| compound | symmetry | system | functional | result |
|---|---|---|---|---|
| orthorhombic intermetallic Cu₃Ag | Cmmm, no. 65 | - | r2SCAN meta-GGA | density of states within about 0.2 eV of the Fermi energy 0.283 states/eV per atom; mean magnitude of the group velocity on the Fermi surface 10.30 10⁵ m/s |
| cubic Al₂COSc₆ | Fm-3m, no. 225 | - | TM | density of states within about 0.2 eV of the Fermi energy 0.495 states/eV per atom |
| Y3PS2 | Immm | - | r2SCAN meta-GGA | density of states within about 0.2 eV of the Fermi energy 0.350 states/eV per atom; G_VRH 60.35 GPa; modulus of elasticity (Hill average) 149.4 GPa; Poisson's ratio νH in the Hill approximation 0.237; aggregate compressional wave velocity VP 6.168 km s⁻¹; aggregate shear-wave velocity VS 3.619 km s⁻¹ |
| hexagonal YSi₂ (yttrium silicide) | P6/mmm, no. 191 | shear strain of +1.2% between the [0001] and [1-100] directions | HSE06 hybrid DFT | density of states within about 0.2 eV of the Fermi energy 0.579 states/eV per atom; mean magnitude of the group velocity on the Fermi surface 6.771 10⁵ m/s; total energy per atom referenced to zero strain 0.331 meV/atom; tangential stress 0.513 GPa |